DFT results

Task: estimate the DFT-r2SCAN result for an O atom (bonded to 1 In, 1 Ga and 1 Zn; to 2 In and 1 Ga without the defect; 2.46 Å from the defect) at an O vacancy holding one H (charge -1; as H on metal; the missing O was bonded to 2 In, 1 Ga and 1 Zn; nearest metals Ga at 1.8 Å, Zn at 1.9 Å, In at 2.3 Å, In at 3.5 Å and In at 3.6 Å) in non-crystalline InGaZnO₄ formed by cooling at 270 kelvin per picosecond (remark: not checked against measurements; a learned potential made the glass; metals trap two of the electrons, and in HSE06 such forms are almost never as stable as charge +1; includes a lasting rearrangement of the glass; without the cell's charged background, about 0.2 eV higher per unit of positive charge; with the core hole its sign may differ).
Answer: initial-state O 1s binding-energy shift (relative to its element's mean in the defect-free film) -0.62 eV and initial-state O 1s binding-energy shift (relative to the same atom without the defect) -0.35 eV

Task: estimate the ωB97M-V//r2SCAN+rVV10 result for the reaction Al(CH3)3(g) → Al(CH3)2* + CH3* (dissociative adsorption; Al(CH3)2 goes to the N atom and CH3 to the Ga atom) at two bonded surface atoms (bare Ga and bare N) on clean GaN(10-10) (1.32 nm² cell) (remark: not checked against measurements).
Answer: reaction energy (from the separated reactants to the product) -3.02 eV

Task: estimate the PBE0-D3(BJ)//ωB97X-D3(BJ) result for the gas-phase ion-pair formation e⁻ + SiH3Et → SiH2Et⁺ + H⁻ + e⁻ (remark: not checked against measurements).
Answer: thermochemical threshold energy at 0 K 10.25 eV

Q: What does rev-vdW-DF2 give for decomposition of adsorbed Ru(PF₂)₂(PF₃) to adsorbed Ru(PF₂)(PF₃) and adsorbed PF₂ on the Ru(0001) surface?
A: The Ru-P distance in the transition state (breaking bond) is 3.10 Å, the magnitude of the transition state's imaginary frequency (rigid slab) is 59 cm-1, the net Bader charge on the adsorbate in the transition state is -0.37 e and the zero-point correction to the forward barrier is -0.01 eV.

Task: estimate the harmonic transition-state theory on optB88-vdW//rev-vdW-DF2 result for the reaction H2O* + O* → 2 OH* on Mo(110) precovered with 10.7 O per nm² (A = 1.12 nm²) (remark: the same calculation in rev-vdW-DF2 missed its lab check on clean surfaces' barriers; the layer has a lower arrangement that the search missed).
Answer: log10 of the backward rate constant in s⁻¹ (300 °C, per site at unit coverages) 6.0

Task: estimate the RPBE//r2SCAN+rVV10 result for the reaction Ga* + 3 F* + Al(CH3)3(g) → Ga vacancy + GaF2(CH3)(g) + AlF(CH3)2(g) at a top Ga atom (originally bonded to 5 F) on amorphous GaF₃ model (cell area 1.39 nm²) (remark: r2SCAN+rVV10 missed its lab check on which materials etch; one site of one small amorphous model).
Answer: overall reaction energy per atom removed 0.12 eV

Task: estimate the DFT-HSE06 result for monoclinic P21/c Hf₀.₅Zr₀.₅O₂ with 18.8% cation-site Dy doping and 4.69% of O sites vacant for charge compensation (zero external stress, random alloy modelled by one Hf₁₃Zr₁₃Dy₆O₆₁ SQS).
Answer: mean static permittivity (at fixed strain) 17.5, lowest principal static permittivity (at fixed strain) 15.7, middle principal static permittivity (at fixed strain) 18.0 and highest principal static permittivity (at fixed strain) 19.0

Q: What does r2SCAN on r2SCAN+rVV10 geometries give for a Cl atom (in CH3AlCl; bonded to Al) of reacted AlMe2Cl (split into CH3AlClF (with F from the slab, on F) and CH3 (on Si)) on Si(100)-(2×1) with two F atoms per dimer, one at each end (coverage = 0.85/nm2) (remark: other products may be lower)?
A: The Bader charge of Cl (ground state) is -0.79 e, the Bader charge of Cl (with the core hole, counting its charge) is -0.01 e and the adsorbate's gain of Bader electrons with the core hole (which overstates the charge transfer) is 0.14.